## SrAuZn2Ga [Imm2]
PET-MAD-S 1.6 (machine-learned potential) results
cell volume per atom: 20.8 Å³/atom

## ordered Mo0.375W0.625 [C2]
HSE06 results
calculated energy band gap: 0.00 eV

## MgPb2SnS4 [P2/m], under uniaxial strain of +1.2% in the [100] direction
PET-OMat-S (machine-learned potential) results
cell volume per atom: 24.4 Å³/atom

## Cu2HgTiTe4 [I-42m]
PBEsol results
heat of formation: -0.19 eV per atom

## SrSn2Br5Cl [Cm]
MS1 results
me*: 0.84 m₀

## GaAl2N3 [P63mc], at 8 GPa
PBEsol results
cell volume per atom: 10.4 Å³/atom

## Bi4S4I3Cl [Cm], fixed Bi4Se4I3Cl cell
rVV10 results
calculated Eg^dir: 1.573 eV

## Mg3CdTe2S2 [Cmm2]
rSCAN results
ΔH_mix relative to Mg3CdTe4 (P-43m) and Mg3CdS4 (P-43m): 48.52 meV per atom

## Lu2BiSbO6 [R3]
PBEsol results
remark: without LO-TO splitting
top zone-centre optical mode: 642 cm⁻¹

## Sn2TeSe2S4 [C2]
r²SCAN+D3(BJ) results
heat of formation: -0.35 eV per atom

## Si2GeSn [Pmm2]
SOGGA11 results
N(E) within ~0.2 eV of EF: 0.193 states/eV per atom

## MgPbSSe [P4/mmm]
PBEsol results
heat of formation: -0.80 eV per atom